Calculated properties

| crystal | space group | method | bulk modulus [GPa] |
|---|---|---|---|
| CuAgGa2Se2Te2 | P1 | GGA-PBEsol | 58 |
| CsLiO4Os | I-4, tetragonal | MACE-MPA-0 (machine-learned potential) | 24 |
| C4HfTa3 | Pmmm, orthorhombic | GGA-PBEsol | 320 |
| Br4Li3Na | Pm-3m, cubic | DFT-LDA | 31 |
| PtCu2Ga | P4/mmm | MACE-MPA-0 (machine-learned potential) | 162 |
| BGaIn2Sb4 | Pmm2, orthorhombic | GGA-PBEsol | 53 |
| CdRb2Sb2Zn | P-6m2, hexagonal | PET-MAD-S 1.6+D3(BJ) (machine-learned potential) | 27 |
| Al4In2N5P | P3m1, trigonal | HSE | 153 |
| AgAl2PdTa2 | C2/m, monoclinic | SevenNet-l3i5 (machine-learned potential) | 164 |
| Al4As3InP2 | Imm2, orthorhombic | PET-OMAD-S (machine-learned potential) | 70 |
| CaAl2Ge2O8 | P-3 | rigid-ion Morse (force field) | 103 |
| Cu2GaSe4Tl | I-4, tetragonal | GGA-PBEsol | 63 |
| As2Be2Mg | P-3m1, trigonal | GGA-PBEsol | 81 |
| Al2InNP2 | Imm2, orthorhombic | GGA-PBEsol | 100 |
| GeN2Si | Pmn21, orthorhombic | PET-OMat-S (machine-learned potential) | 107 |
| CsMg2NaP2 | P4mm, tetragonal | GGA-PBEsol | 24 |
| InGa4Al2As7 | R3m | PET-OMat-S (machine-learned potential) | 59 |
| Cu3Ta | Pm-3m, cubic | SevenNet-0 (machine-learned potential) | 177 |
| AlAs4GaMgSn | I-4, tetragonal | GGA-PBEsol | 60 |
| LaTiBN | P4/nmm | GGA-PBEsol | 129 |
| AsBe4Li4P3 | Imm2, orthorhombic | HSE12 | 58 |
| Cl6IrK2Li | I4/m, tetragonal | r²SCAN | 28 |
| Al4CdSb4Te | R3m, rhombohedral | PET-OMAD-S (machine-learned potential) | 50 |
| Ge3Nb4Ni4Si | I4mm, tetragonal | GGA-PBEsol | 208 |